First-principles data

HSE06 on r²SCAN geometries run on an extra Y atom in amorphous silicon oxycarbide with 9% C and no H, mean over cells' lowest sites (remark: not checked against measurements; the glass is a bond-switching model; a charge between them is left out, as it didn't stay on the guest) finished: transition level above valence band (+3/+1) = 2.41 eV
r2SCAN run on In-Ga-Zn oxide (amorphous, 2:3:1 metal atomic ratio), O atom (bonded to 1 In, 1 Ga and 1 Zn; 2.77 Å from the defect) at an O vacancy holding two H (charge 0; as two H on metals; the missing O was bonded to 1 In and 2 Ga; nearest metals Ga at 2.0 Å, In at 2.1 Å, Ga at 2.5 Å, In at 3.0 Å and Ga at 3.4 Å) (remark: such values missed their lab check; a learned potential made the glass) finished: quadrupole coupling C_Q of ¹⁷O = 3.21 MHz, field-gradient asymmetry η = 0.62